Crystal & Symmetry & Method & Result \\
\hline
Cu2Sc2O5 & Pna21 & DFT-HSE06 & computed energy gap 3.5 eV \\
Cd2ZnTeO6 & R3 & DFT-r2SCAN & average QTAIM atomic volume of Cd 14.2 Å³; average QTAIM atomic volume of Zn 8.7 Å³; average QTAIM atomic volume of Te 8.5 Å³; average QTAIM atomic volume of O 12.1 Å³ \\